{"compound": "HfMn8Al3", "space_group": "P3m1", "method": "r2SCAN+rVV10", "remark": "doubtful", "D(E) averaged from about 0.4 eV below to about 0.4 eV above EF [states/eV per atom]": 0.794, "spin polarization near EF [%]": -36.85, "largest single-site spin moment (m_max) [μB]": 3.269}
{"compound": "Pd12TiLa3", "space_group": "P4/mmm, No. 123", "system": "neutral Pd vacancy (site 5 of 5), calculated in a cell of 32 atoms", "method": "PBEsol", "D(E) averaged from about 0.4 eV below to about 0.4 eV above EF [states/eV per atom]": 0.289}
{"compound": "Rh6IrSc", "space_group": "Fm-3m, No. 225", "system": "Lu dopant on a Sc site, on 1 of 4 sublattice sites", "method": "r2SCAN+SOC", "D(E) averaged from about 0.4 eV below to about 0.4 eV above EF [states/eV per atom]": 0.882}
{"compound": "Zr4Ru5Ga", "space_group": "P4/mmm", "system": "neutral Zr-on-Ru antisite (site 1 of 3), 40-atom cell", "method": "PBEsol", "D(E) averaged from about 0.4 eV below to about 0.4 eV above EF [states/eV per atom]": 0.484}
{"compound": "AuPt(10-10) surface", "space_group": "P6_3/mmc, No. 194", "system": "d_slab = 14.5 Å", "method": "r2SCAN+SOC", "D(E) averaged from about 0.4 eV below to about 0.4 eV above EF [states/eV per atom]": 0.662}
{"compound": "RhNb4", "space_group": "R-3m, No. 166", "system": "neutral Nb vacancy (next to 5 Nb and 3 Rh), calculated in a cell of 35 atoms", "method": "PBEsol", "D(E) averaged from about 0.4 eV below to about 0.4 eV above EF [states/eV per atom]": 0.909}
{"compound": "PtFeHf4", "space_group": "P4/mcc, No. 124", "method": "HISS", "D(E) averaged from about 0.4 eV below to about 0.4 eV above EF [states/eV per atom]": 0.641}
{"compound": "Sc4As3Te", "space_group": "P6_3/mmc, No. 194", "system": "P dopant on an As site (site 1 of 2), on 1 of 18 sublattice sites", "method": "r2SCAN", "D(E) averaged from about 0.4 eV below to about 0.4 eV above EF [states/eV per atom]": 0.306}
{"compound": "Cu3PtLa4", "space_group": "Pmm2, No. 25", "method": "PBEsol", "D(E) averaged from about 0.4 eV below to about 0.4 eV above EF [states/eV per atom]": 0.946, "GH [GPa]": 13.31, "Young's modulus (Voigt–Reuss–Hill average) [GPa]": 37.14, "maximum phonon frequency at Γ (simulation cell) [1/cm]": 144.4, "νH": 0.396, "longitudinal sound velocity vl (polycrystalline) [km/s]": 3.077}
{"compound": "BiInS2", "space_group": "R-3m, No. 166", "method": "PBEsol", "D(E) averaged from about 0.4 eV below to about 0.4 eV above EF [states/eV per atom]": 0.156}
{"compound": "In9Y2La", "space_group": "P4/mmm, No. 123", "system": "Sc dopant on an Y site, on 1 of 4 sublattice sites", "method": "r2SCAN", "D(E) averaged from about 0.4 eV below to about 0.4 eV above EF [states/eV per atom]": 0.426}
{"compound": "Ta3Mg5N8", "space_group": "R-3m, No. 166", "system": "neutral Mg vacancy (site 2 of 3), calculated in a cell of 32 atoms", "method": "HSE06", "D(E) averaged from about 0.4 eV below to about 0.4 eV above EF [states/eV per atom]": 0.000}
{"compound": "MoW4Ta", "space_group": "P-3m1, No. 164", "system": "neutral W on the Ta site, calculated in a cell of 36 atoms", "method": "PBEsol", "D(E) averaged from about 0.4 eV below to about 0.4 eV above EF [states/eV per atom]": 0.446}
{"compound": "W2TaS6", "space_group": "Cm, No. 8", "method": "LDA", "remark": "doubtful: the average over energy may be far from the value at the Fermi level itself, and can even change the other way", "D(E) averaged from about 0.4 eV below to about 0.4 eV above EF [states/eV per atom]": 0.292}
{"compound": "Ba3Pt4Sn4", "space_group": "I-43m", "system": "Sb substituting for Sn, 12.5% Sb", "method": "PBEsol", "D(E) averaged from about 0.4 eV below to about 0.4 eV above EF [states/eV per atom]": 0.577}
{"compound": "Mn3Fe6PdNi2", "space_group": "P4mm", "system": "Ge substituting for Ni (next to 8 Fe and 4 Mn), 1 in 8", "method": "BEEF-vdW", "D(E) averaged from about 0.4 eV below to about 0.4 eV above EF [states/eV per atom]": 1.035, "spin polarization near EF [%]": -31.42, "largest single-site spin moment (m_max) [μB]": 3.270}
{"compound": "Ir2FeCr", "space_group": "Pmm2, No. 25", "system": "W dopant on a Cr site, on 1 of 8 sublattice sites", "method": "r2SCAN+rVV10", "D(E) averaged from about 0.4 eV below to about 0.4 eV above EF [states/eV per atom]": 1.068, "spin polarization near EF [%]": 17.05, "net magnetic moment of the simulation cell (spin only) [μB]": 41.08, "largest single-site spin moment (m_max) [μB]": 3.136}
{"compound": "Ca2Sc3Se6", "space_group": "C2/m", "method": "r2SCAN+D3(BJ)-ATM", "D(E) averaged from about 0.4 eV below to about 0.4 eV above EF [states/eV per atom]": 0.345}
{"compound": "TaScC2", "space_group": "Pmmn, No. 59", "system": "neutral C vacancy (next to 4 Sc and 2 Ta), calculated in a cell of 32 atoms", "method": "r2SCAN", "D(E) averaged from about 0.4 eV below to about 0.4 eV above EF [states/eV per atom]": 0.187}
{"compound": "La2Rh4ZnGe3", "space_group": "C222", "system": "Sn substituting for Ge (4-fold site), 1 in 9", "method": "r2SCAN", "D(E) averaged from about 0.4 eV below to about 0.4 eV above EF [states/eV per atom]": 0.580}
{"compound": "Rh3IrY2Ge4", "space_group": "P-4m2, No. 115", "method": "LAK", "D(E) averaged from about 0.4 eV below to about 0.4 eV above EF [states/eV per atom]": 0.411}
{"compound": "Mg2AuAg", "space_group": "Fm-3m", "method": "AM05", "D(E) averaged from about 0.4 eV below to about 0.4 eV above EF [states/eV per atom]": 0.278}
{"compound": "AlCuPt2", "space_group": "P4/mmm, No. 123", "system": "Sb dopant on a Cu site, on 1 of 8 sublattice sites", "method": "HSE06", "D(E) averaged from about 0.4 eV below to about 0.4 eV above EF [states/eV per atom]": 0.207}
{"compound": "Ti2CSb", "space_group": "R-3m, No. 166", "method": "MS1", "D(E) averaged from about 0.4 eV below to about 0.4 eV above EF [states/eV per atom]": 0.790}